Computed values

| crystal | space group | functional | result |
|---|---|---|---|
| GaFeNd$_3$S$_7$ | P6$_3$ | r2SCAN | m*$_{DOS}$ (electrons) 6.8 m_e; N$_C$ (300 K) 4.4e+20 per cm³; spacing of the two lowest conduction bands in the spin channel of the CBM 0.19 eV; valence-band hole effective mass 4.5 m_e; m*$_{DOS}$,h 5.0 m_e; 300 K effective density of valence-band states N$_V$ 2.8e+20 per cm³ |
| Al$_2$MgGeN$_4$ | I$\bar{4}$2m | r2SCAN | m*$_{DOS}$ (electrons) 0.35 m_e; N$_C$ (300 K) 5.2e+18 per cm³; energy distance from the lowest conduction band to the next 0.11 eV; valence-band hole effective mass 2.0 m_e; m*$_{DOS}$,h 6.4 m_e; 300 K effective density of valence-band states N$_V$ 4.1e+20 per cm³ |
| CaCu2F6 | I4/mmm | r2SCAN | m*$_{DOS}$ (electrons) 4.2 m_e; N$_C$ (300 K) 2.2e+20 per cm³; spacing of the two lowest conduction bands in the spin channel of the CBM 0.24 eV; valence-band hole effective mass 1.9 m_e; m*$_{DOS}$,h 6.2 m_e; 300 K effective density of valence-band states N$_V$ 3.8e+20 per cm³ |
| U$_3$CdNa$_4$N$_8$ | R$\bar{3}$m | r2SCAN | m*$_{DOS}$ (electrons) 3.8 m_e; N$_C$ (300 K) 1.9e+20 per cm³; energy distance from the lowest conduction band to the next 0.20 eV; valence-band hole effective mass 1.4 m_e; m*$_{DOS}$,h 3.9 m_e; 300 K effective density of valence-band states N$_V$ 2e+20 per cm³ |
| PtLi$_2$Cl$_4$ | P4/mmm | r2SCAN | m*$_{DOS}$ (electrons) 1.1 m_e; N$_C$ (300 K) 2.7e+19 per cm³; energy distance from the lowest conduction band to the next 4.36 eV; valence-band hole effective mass 0.98 m_e; m*$_{DOS}$,h 3.3 m_e; 300 K effective density of valence-band states N$_V$ 1.5e+20 per cm³ |
| In$_2$MnO$_5$ | Pnma | r2SCAN+U | m*$_{DOS}$ (electrons) 0.91 m_e; N$_C$ (300 K) 2.2e+19 per cm³; spacing of the two lowest conduction bands in the spin channel of the CBM 0.00 eV; valence-band hole effective mass 0.93 m_e; m*$_{DOS}$,h 3.7 m_e; 300 K effective density of valence-band states N$_V$ 1.8e+20 per cm³ |
| C$_{13}$H$_{17}$N$_3$O (aminophenazone) | Cc | r2SCAN+rVV10 | m*$_{DOS}$ (electrons) 3.6 m_e; N$_C$ (300 K) 1.7e+20 per cm³; energy distance from the lowest conduction band to the next 0.08 eV; valence-band hole effective mass 16 m_e; m*$_{DOS}$,h 12 m_e; 300 K effective density of valence-band states N$_V$ 1e+21 per cm³ |
| Ba2YNpS6 | P21/c | r2SCAN+rVV10 | m*$_{DOS}$ (electrons) 4.7 m_e; N$_C$ (300 K) 2.6e+20 per cm³; spacing of the two lowest conduction bands in the spin channel of the CBM 0.00 eV; valence-band hole effective mass 10 m_e; m*$_{DOS}$,h 6.2 m_e; 300 K effective density of valence-band states N$_V$ 3.9e+20 per cm³ |
| IrCoBiO$_6$ | P4$_2$nm | r2SCAN+U | m*$_{DOS}$ (electrons) 0.27 m_e; N$_C$ (300 K) 3.5e+18 per cm³; spacing of the two lowest conduction bands in the spin channel of the CBM 0.06 eV; valence-band hole effective mass 6.9 m_e; m*$_{DOS}$,h 13 m_e; 300 K effective density of valence-band states N$_V$ 1.1e+21 per cm³ |
| Sn$_3$NiLi$_2$O$_8$ | R$\bar{3}$m | r2SCAN+U | m*$_{DOS}$ (electrons) 0.37 m_e; N$_C$ (300 K) 5.7e+18 per cm³; spacing of the two lowest conduction bands in the spin channel of the CBM 1.32 eV; valence-band hole effective mass 16 m_e; m*$_{DOS}$,h 24 m_e; 300 K effective density of valence-band states N$_V$ 3e+21 per cm³ |
| C17H16N2 | P-1 | r2SCAN+rVV10 | m*$_{DOS}$ (electrons) 5.2 m_e; N$_C$ (300 K) 3e+20 per cm³; energy distance from the lowest conduction band to the next 0.08 eV; valence-band hole effective mass 7.9 m_e; m*$_{DOS}$,h 5.4 m_e; 300 K effective density of valence-band states N$_V$ 3.1e+20 per cm³ |
| CdTl$_2$CsF$_5$ | Immm | r2SCAN | m*$_{DOS}$ (electrons) 0.70 m_e; N$_C$ (300 K) 1.5e+19 per cm³; energy distance from the lowest conduction band to the next 0.28 eV; valence-band hole effective mass 1.4 m_e; m*$_{DOS}$,h 2.9 m_e; 300 K effective density of valence-band states N$_V$ 1.2e+20 per cm³ |
| MnLa$_2$N$_3$ | Immm | r2SCAN | m*$_{DOS}$ (electrons) 1.9 m_e; N$_C$ (300 K) 6.8e+19 per cm³; spacing of the two lowest conduction bands in the spin channel of the CBM 0.59 eV; valence-band hole effective mass 1.4 m_e; m*$_{DOS}$,h 3.7 m_e; 300 K effective density of valence-band states N$_V$ 1.8e+20 per cm³ |
| TbCeK$_2$Te$_4$ | P2/m | r2SCAN+rVV10 | m*$_{DOS}$ (electrons) 9.6 m_e; N$_C$ (300 K) 7.5e+20 per cm³; spacing of the two lowest conduction bands in the spin channel of the CBM 0.00 eV; m*$_{DOS}$,h 25 m_e; 300 K effective density of valence-band states N$_V$ 3.2e+21 per cm³; energy separation to the next valence band of the same spin 0.74 eV |
| K3IrF6 | P21/c | r2SCAN | m*$_{DOS}$ (electrons) 9.6 m_e; N$_C$ (300 K) 7.5e+20 per cm³; energy distance from the lowest conduction band to the next 0.00 eV; m*$_{DOS}$,h 45 m_e; 300 K effective density of valence-band states N$_V$ 7.6e+21 per cm³; splitting of the top two valence bands 0.00 eV |
| PbLiFrO$_3$ | P2$_1$/m | r2SCAN | m*$_{DOS}$ (electrons) 0.39 m_e; N$_C$ (300 K) 6.1e+18 per cm³; energy distance from the lowest conduction band to the next 1.43 eV; valence-band hole effective mass 3.6 m_e; m*$_{DOS}$,h 6.4 m_e; 300 K effective density of valence-band states N$_V$ 4.1e+20 per cm³ |
| C$_{14}$H$_{17}$N$_3$O$_5$ | P$\bar{1}$ | r2SCAN+rVV10 | m*$_{DOS}$ (electrons) 11 m_e; N$_C$ (300 K) 8.9e+20 per cm³; energy distance from the lowest conduction band to the next 0.01 eV; valence-band hole effective mass 29 m_e; m*$_{DOS}$,h 14 m_e; 300 K effective density of valence-band states N$_V$ 1.4e+21 per cm³ |
| MgCoF5 | P21/c | r2SCAN+U | m*$_{DOS}$ (electrons) 24 m_e; N$_C$ (300 K) 3e+21 per cm³; spacing of the two lowest conduction bands in the spin channel of the CBM 0.00 eV; valence-band hole effective mass 17 m_e; m*$_{DOS}$,h 13 m_e; 300 K effective density of valence-band states N$_V$ 1.2e+21 per cm³ |
| BeNa$_6$S$_4$ | P6$_3$mc | r2SCAN | m*$_{DOS}$ (electrons) 0.40 m_e; N$_C$ (300 K) 6.4e+18 per cm³; energy distance from the lowest conduction band to the next 1.25 eV; valence-band hole effective mass 1.5 m_e; m*$_{DOS}$,h 2.1 m_e; 300 K effective density of valence-band states N$_V$ 7.4e+19 per cm³ |
| IrF$_5$ (iridium pentafluoride) | C2/c | r2SCAN+rVV10 | m*$_{DOS}$ (electrons) 25 m_e; N$_C$ (300 K) 3e+21 per cm³; spacing of the two lowest conduction bands in the spin channel of the CBM 0.00 eV; valence-band hole effective mass 7.0 m_e; m*$_{DOS}$,h 13 m_e; 300 K effective density of valence-band states N$_V$ 1.1e+21 per cm³ |
| ScAcO$_2$Se | P4mm | r2SCAN | m*$_{DOS}$ (electrons) 1.5 m_e; N$_C$ (300 K) 4.6e+19 per cm³; energy distance from the lowest conduction band to the next 0.76 eV; valence-band hole effective mass 1.1 m_e; m*$_{DOS}$,h 2.3 m_e; 300 K effective density of valence-band states N$_V$ 8.8e+19 per cm³ |
| C$_{16}$H$_{12}$N$_4$S$_2$ | P$\bar{1}$ | r2SCAN+rVV10 | m*$_{DOS}$ (electrons) 2.6 m_e; N$_C$ (300 K) 1e+20 per cm³; energy distance from the lowest conduction band to the next 0.10 eV; valence-band hole effective mass 19 m_e; m*$_{DOS}$,h 13 m_e; 300 K effective density of valence-band states N$_V$ 1.2e+21 per cm³ |
| W$_3$ThCs$_2$O$_{12}$ | R$\bar{3}$m | r2SCAN | m*$_{DOS}$ (electrons) 4.5 m_e; N$_C$ (300 K) 2.4e+20 per cm³; energy distance from the lowest conduction band to the next 0.00 eV; valence-band hole effective mass 2.2 m_e; m*$_{DOS}$,h 2.4 m_e; 300 K effective density of valence-band states N$_V$ 9.4e+19 per cm³ |
| fluorite-type uranium dinitride | - | r2SCAN | m*$_{DOS}$ (electrons) 4.6 m_e; N$_C$ (300 K) 2.5e+20 per cm³; energy distance from the lowest conduction band to the next 0.54 eV; valence-band hole effective mass 1.0 m_e; m*$_{DOS}$,h 5.3 m_e; 300 K effective density of valence-band states N$_V$ 3.1e+20 per cm³ |